isolated Zn⁰–Ba⁰ atom pair, lowest state found, E_int/Vnn, with Vnn the nuclear repulsion energy by scalar-relativistic r2SCAN (remark: not checked against measurements) → screening function χ at an internuclear separation of 2.2 Å 0.000198, screening function χ at an internuclear separation of 2.4 Å 0.000113, screening function χ at an internuclear separation of 2.6 Å 6.19e-05, screening function χ at an internuclear separation of 2.8 Å 2.23e-05, screening function χ at an internuclear separation of 3 Å 2.41e-06, screening function χ at an internuclear separation of 3.25 Å -3.41e-06